Computed values

Within PBE+D2, Sn substituting for Ti in TiMoS2Te2 in P3m1 (1 in 4) (remark: doubtful: it includes the strain energy of another functional's geometry) is found to have an energy of substitution of 3.0 eV.

Magnesium substituting for aluminum in layered hexagonal aluminium nitride (site fraction 1/16) was studied in GGA-PBEsol, where its a equals 3.308 angstrom, its unit-cell edge length c equals 4.177 angstrom, its average distance from the dopant site to its 5 nearest neighbors equals 2.064 angstrom and its per-atom volume change ΔV/V0 equals 1.319 %.